First-principles data

crystal; case; method; ⟨Z*⟩ of Ba [e]; ⟨Z*⟩ of Hf [e]; ⟨Z*⟩ of W [e]; ⟨Z*⟩ of O [e]
monoclinic (P21/c) HfO2 with Ba on 3.12% of the cation sites and W on 3.12% of the cation sites; stress-free, one quasi-random Hf30BaWO64 cell; r2SCAN+rVV10; 2.90; 5.17; 6.74; -2.57